DFT results

CaMgTe2 in R-3m (-3.6% (0001) biaxial strain, out-of-plane dimension fixed) was studied in HSE06+BSE, where its BSE refractive index at 589 nm equals 3.087.

Mg2SiGePSb3 in P1 was studied in PBEsol+D3(BJ), where its electron band mass equals 0.34 m0.

27R-silicon carbide in R3m (+2% axial strain in the [0001] direction) was studied in HSE, where its calculated smallest direct gap equals 4.218 eV. In experiments on unstrained SiC (cubic, F-43m), the smallest direct gap is 6.0 eV (300 K).

CdPtSn2O6 in Cmmm (external pressure of 3 GPa) was studied in GGA-PBEsol, where its lowest zone-center optical phonon frequency (negative if imaginary) equals 65.95 cm^-1.

Within AM05, CoAl2 in P-62m is found to have a D(E) averaged from about 0.2 eV below to about 0.2 eV above E_F of 0.381 states/eV per atom.

La4Te3SeS2 in Pm was studied in rVV10 (remark: doubtful), where its orientationally averaged effective hole mass (harmonic average) equals 1.738 m0.

CdAs2 in Pna21 was studied in r²SCAN, where its lowest zone-center optical phonon frequency (negative if imaginary) equals 41.10 cm^-1, its κ_l,avg (300 K) equals 4.910 W/m·K and its direction-averaged lattice contribution to the thermal conductivity at 300 K with every element isotopically pure equals 4.944 W/m·K.

cristobalite-type germanium dioxide in P4_12_12 was studied in HSE06+BSE, where its lowest direct exciton binding energy equals 1.076 eV and its BSE refractive index at 589 nm equals 1.697. Experiment gives GeO2 (amorphous) a refractive index of 1.607 (at 589 nm).

WRuIr2 in I4/mmm was studied in r²SCAN, where its crystallographic density D_x equals 19.36 g/cm³, its average nearest-neighbor distance ⟨d_NN⟩ equals 2.725 Å, its unit-cell parameter a equals 3.854 Å, its lattice parameter c equals 7.729 Å and its avg. NN distance at the Ir site (12 neighbors) equals 2.728 Å.

ZnGa2GeN4 in I-42m was studied in PBEsol on HSE06 bands+SOC, where its 300 K electron mobility averaged over x, y and z equals 1427 cm² V⁻¹ s⁻¹, its electron mobility perpendicular to the c axis at 300 K equals 1402 cm² V⁻¹ s⁻¹, its μ_e along c at 300 K equals 1478 cm² V⁻¹ s⁻¹, its p-type carrier mobility at 300 K (orientational average) equals 87.34 cm² V⁻¹ s⁻¹, its hole drift mobility μ_p (⊥ c, T = 300 K) equals 80.63 cm² V⁻¹ s⁻¹ and its hole mobility along the c axis at 300 K equals 100.8 cm² V⁻¹ s⁻¹.

SrIrGe3 in I4mm was studied in HSE, where its D(E) averaged from about 0.2 eV below to about 0.2 eV above E_F equals 0.273 states/eV per atom.

Within GGA-PBEsol, MoSi in P4/nmm is found to have a V/N of 13.8 Å³ per atom.

LiTiPtIn in F-43m was studied in GGA-PBEsol, where its V/N equals 15.5 Å³ per atom.

BaInAlGe2 in P3m1 was studied in rMS-RPBEl, where its D(E) averaged from about 0.2 eV below to about 0.2 eV above E_F equals 0.111 states/eV per atom.

FePt2Ni in P4/mmm was studied in TM, where its calculated electronic band gap equals 0.00 eV.

Within DFT-LDA, Cs2CaI2Cl2 in I4/mmm (remark: doubtful: it includes the strain energy of another functional's geometry) is found to have a mixing energy relative to Cs2CaI4 and Cs2CaCl4 in the I4/mmm structure of 82.30 meV per atom.

VFe4AlSi2 in R-3m was studied in HSE, where its V/N equals 10.5 Å³ per atom.

Li4TiSnO6 in C2/m was studied in WC, where its orientationally averaged effective hole mass (harmonic average) equals 1.428 m0 and its ω_max(Γ) of the simulation cell equals 666.2 cm^-1.

Within r²SCAN, RuPtO4 in Cmmm (-1.2% biaxial strain in the (001) plane) is found to have a distance from Ru to its farthest first-shell neighbor of 1.977 Å and an ε_⊥ (normal to the (001) plane) of 0.840 %.

Cd2Gd2NiPtGe4 in C222 was studied in SevenNet-l3i5 (machine-learned potential), where its G_VRH equals 21.60 GPa, its Young's modulus (Voigt–Reuss–Hill average) equals 60.23 GPa, its ω_max(Γ) of the simulation cell equals 247.7 cm^-1, its mixing energy relative to CdGdPtGe2 and CdGdNiGe2 in the I-4m2 structure equals -9.116 meV per atom, its VRH Poisson's ratio equals 0.394 and its longitudinal wave speed c_L in a polycrystal equals 3.672 km s⁻¹.

MoAs in P-6m2 was studied in PET-OMat-S (machine-learned potential), where its ω_max(Γ) of the simulation cell equals 288.5 cm^-1.

Within r²SCAN, Ca4Cd4Si3Ge in I4mm (remark: doubtful) is found to have a D(E) averaged from about 0.4 eV below to about 0.4 eV above E_F of 0.183 states/eV per atom.

HgZn3S4 in Cm was studied in GGA-PBEsol, where its V/N equals 20.6 Å³ per atom.

Within HISS, ZrCrGe in I4/mmm is found to have a calculated electronic band gap of 0.00 eV.

Within PET-MAD-S 1.6 (machine-learned potential), AlP in P42/mnm is found to have a V/N of 21.5 Å³ per atom.

Within evGW0@r²SCAN, RbSnInCl6 in P312 is found to have a calculated electronic band gap of 5.19 eV.

LiCa2AgBr6 in R3 (keeping the LiCa2AgCl6 lattice) was studied in r²SCAN+D4 (remark: without LO-TO splitting), where its maximum zone-center phonon frequency (no LO-TO splitting) equals 332 cm^-1.

Within GGA-PBEsol, Ru5Rh3 in Amm2 is found to have an E_f of 0.01 eV per atom.

Within r²SCAN, Ta2PtPd in Cmmm (+1.5% biaxial strain in the (001) plane) (remark: without LO-TO splitting) is found to have a maximum zone-center phonon frequency (no LO-TO splitting) of 186 cm^-1.

Within r²SCAN, InGaSTe2 in Cc is found to have an electron band mass of 0.26 m0.

RhNiZn2 in P4/mmm was studied in GGA-PBEsol, where its lowest zone-center optical phonon frequency (negative if imaginary) equals 83.77 cm^-1.

Within r²SCAN+rVV10, TiIrCoGe in I-4m2 (+2% axial strain in the [001] direction) is found to have a V/N of 13.3 Å³ per atom.